DFT results

When BaO (100) deposited on cubic GeTe (100) is calculated with r2SCAN+rVV10 with HSE06 band edges, the VBM of BaO relative to GeTe is -1.95 eV and the CBM of BaO relative to GeTe is 1.00 eV.
We ran r2SCAN+rVV10 with HSE06 band edges on Ca4P2O (001) deposited on RuSi (100) and found that its VBM of Ca4P2O relative to RuSi is -0.97 eV and its CBM of Ca4P2O relative to RuSi is 0.37 eV.
We ran r2SCAN+rVV10 on AlGaAs2 (100) [zincblende (110)] deposited on cubic CdS (110) (remark: not checked against measurements) and found that its VBM of AlGaAs2 relative to CdS is 1.09 eV and its CBM of AlGaAs2 relative to CdS is 0.95 eV.
When Ca5P3O12F (10-11) deposited on tetragonal PbTiO3 (100) is calculated with r2SCAN+rVV10 with HSE06 band edges, the VBM of Ca5P3O12F relative to PbTiO3 is -1.36 eV and the CBM of Ca5P3O12F relative to PbTiO3 is 3.32 eV.